Computed values

chalcopyrite ZnGeP2 in I-42d, +1.12% shear strain between [100] and [001] | r²SCAN | static permittivity: 12.2; vs experiment: unstrained ZnGeP2 (chalcopyrite, I-42d): static permittivity = 11.48
NaTlTe₂ in P4̄m2, lattice fixed to that of NaInTe₂ | HSE06 | computed band gap: 0.76 eV
Sr2LaFeRu2O9 in P-3m1 | HSE06 (remark: doubtful: the cell and its end members may not have kept one structure) | energy of mixing from Sr2LaFe3O9 and Sr2LaRu3O9 in the P-3m1 structure: -68.62 meV/atom
Pd₄Se in P4̄2₁c | PET-OMAD-S (machine-learned potential) | volume: 15.4 Å³/atom
Mg₂CdHgTe₄ in P3m1, biaxial ε∥ = -2%, (0001) plane | PBEsol | volume: 33.1 Å³/atom
VNi2Si3 in P-4m2 | r²SCAN | lowest optical phonon at the zone centre (negative if imaginary): 174.2 cm⁻¹
PbGaAlSe4 in P4/nbm | B3LYP (remark: without LO-TO splitting) | top optical phonon: 390 cm-1
InCrO2 in R-3m, +0.5% biaxial strain in the (11-20) plane | r²SCAN | volume: 12.8 Å³/atom
Fe₃Co₄Ge₂ in P3̄m1 | PBEsol | lattice constant a: 3.972 Å | lattice constant c: 7.376 Å | density: 9.038 g/cm³ | mean distance to the nearest neighbour: 2.425 Å
Ga₄As₃Sb in I4̄2m | HSE06 | density: 5.332 g/cm³ | mean distance to the nearest neighbour: 2.486 Å | lattice constant a: 5.800 Å | lattice constant c: 11.58 Å | mean distance from As to its 4 nearest neighbours: 2.477 Å
tungsten diarsenide (WAs₂) in C2/m, (010) plane strained biaxially by +2.4%, remaining dimensions unchanged | HSE06 | computed band gap: 0.00 eV
InAlP₂ in P3m1, (0001) plane strained biaxially by +3%, remaining dimensions unchanged | r²SCAN | energy relative to the unstrained cell: 22.95 meV/atom | mean in-plane stress, positive in tension: 5.024 GPa
BaSrPd₂Ag in C2 | PBEsol | density of states within about 0.4 eV of the Fermi level: 0.407 states/eV per atom | highest zone-centre vibration of the computed cell: 159.4 cm⁻¹ | energy of mixing from Sr2Pd2Ag and Ba2Pd2Ag in the Immm structure: 4.077 meV/atom
Zr₂Cu₂GaAl in P6̄m2 | PBEsol | resistivity times mean free path, ρλ (in the basal plane): 14.34 10⁻¹⁶ Ω m² | resistivity times mean free path, ρλ (along c): 8.897 10⁻¹⁶ Ω m² | Poisson's ratio (Hill average): 0.273 | longitudinal speed of sound in a polycrystal: 5.670 km/s | transverse speed of sound in a polycrystal: 3.169 km/s | elastic Debye temperature: 414.4 K
SnZnS₂ in R3m | LC-ωPBE | computed band gap: 5.85 eV
VW in Fd3̄m, (2+2) SL | HSE12s+SOC | computed band gap: 0.00 eV
SrMgAg₅ in I4̄m2, +0.75% uniaxial deformation along [001] | PET-OMAD-S (machine-learned potential) | volume: 20.0 Å³/atom
Pd₃Al in P6₃/mmc | r²SCAN | volume: 14.5 Å³/atom
Sn₂PtS₆ in P3̄m1 | r²SCAN+rVV10 | volume: 21.6 Å³/atom
Ru₇Cu in Cmm2 | PBEsol | lowest optical phonon at the zone centre (negative if imaginary): 130.5 cm⁻¹ | electron-phonon coupling constant λ: 0.506 | electrons' mean free path at 300 K: 3.285 nm
Ba₃SeTe₂ in P3̄m1 | LDA | computed band gap: 1.53 eV
PdS6F2 in C2/m | DD-r²SCANH+SOC | computed smallest direct gap: 2.971 eV
Mg5CdPt4Au2 in I4/mmm, at 10 GPa | WC | density of states within about 0.4 eV of the Fermi level: 0.237 states/eV per atom
Ge₂SiN₄ in Imma, biaxial ε∥ = -1.5%, (001) plane | PBE0 | computed band gap: 4.35 eV